At the DD-RSH-CAM level, Zn-site Re (ReZn) in ordered Mg₀.₅Zn₀.₅Se (space group No. 115) (alloy with an ordered atomic arrangement) shows a nearest-neighbour distance dNN of Re (neighbour: Se), charge 0 of 2.57 angstrom and a Re dopant offset from the lattice site at q = 0 of 0.09 angstrom.